With GGA-PBEsol, we obtain for SnMgN<sub>2</sub> [R3m] (biaxially strained by +1% in the (11-20) plane) a V/N of 14.3 Å^3/atom.
Calculations on WMo3Te8 [Imm2] with optB88-vdW yield a V/N of 27.2 Å^3/atom.
Calculations on Nb<sub>3</sub>TaAs<sub>2</sub>P<sub>2</sub> [Cm] with GGA-PBE yield a formation enthalpy of -0.81 eV atom⁻¹.
In the lab, unstrained Si3N4 (nierite (α), P31c) shows a = 7.74, c = 5.61 Å (electron diffraction). In the lab, unstrained Si3N4 (α, P31c) shows a density of 3.2 g/cm³ (ceramic, hot pressed). Calculations on alpha-Si<sub>3</sub>N<sub>4</sub> [P31c] (biaxially strained by -1.5% in the (10-10) plane) with GGA-PBEsol yield a cell length c of 5.549 Å, a crystallographic density D<sub>x</sub> of 3.227 g/cm3, a ⟨d<sub>NN</sub>⟩ of 1.720 Å, a shortest Si–neighbor distance in the first coordination shell of 1.710 Å, a longest center-to-vertex distance in the Si coordination polyhedron of 1.744 Å and a strain along the (10-10) plane normal of 1.012 %.
Calculations on ScAlTa2O8 [Imm2] with DFT-LDA (remark: doubtful: it includes the strain energy of another functional's geometry) yield a formation enthalpy of -3.36 eV atom⁻¹.
Calculations on ZnMgGe<sub>2</sub>Sb<sub>4</sub> [I-4] with MACE-MPA-0 (machine-learned potential) yield a formation enthalpy of -0.01 eV atom⁻¹.
With GGA-PBEsol, we obtain for AlPN<sub>2</sub> [R3m] a V/N of 10.3 Å^3/atom.
With GGA-PBE, we obtain for CuMg<sub>4</sub>O<sub>5</sub> [R-3m] a V/N of 9.7 Å^3/atom.
With SCAN, we obtain for SnGaAlCd<sub>3</sub>O<sub>8</sub> [Cm] ((010) in-plane biaxial strain of +2%, no out-of-plane cell relaxation) (remark: doubtful) a hole effective mass m<sub>h</sub>* harmonically averaged over directions of 2.629 m_e.
With GFN1-xTB (tight binding), we obtain for W3ReS6Se2 [P3m1] (remark: doubtful: it relaxed to a cell whose proportions differ from the given one's by over 8%; without LO-TO splitting) a highest-frequency Γ mode without LO–TO splitting of 439 cm⁻¹.
Calculations on SnS2 [Fd-3m] with GGA-PBEsol yield an electron band mass of 0.40 m_e.
With DFT-LDA, we obtain for L12 Sn<sub>3</sub>La (+2.25% strain applied along the [001] axis) a ΔE vs. the undeformed cell of 2.340 meV atom⁻¹ and a uniaxial tensile stress (negative in compression) of 1.150 GPa.